First-principles data

clean palladium (111) surface, ordered monolayer of the thiol C8H18S (R-SH → RS* + ½ H2, R = octyl), molecules packed at 5.09 per nm², 1 to a cell / optB88-vdW on rev-vdW-DF2 geometries (remark: not checked against measurements; r2SCAN+rVV10's magnetism here may be an artefact) / reaction energy per molecule relative to the uncoated surface and gas-phase molecules (negative = favorable) -2.22 eV
clean rhenium (0001) surface, ordered monolayer of the thiol C6H6S (R-SH → RS* + ½ H2, R = phenyl), molecules packed at 5.08 per nm², 2 to a cell / BEEF-vdW on rev-vdW-DF2 geometries (remark: not checked against measurements) / reaction energy per molecule relative to the uncoated surface and gas-phase molecules (negative = favorable) -1.69 eV / work function of the bare surface 5.24 eV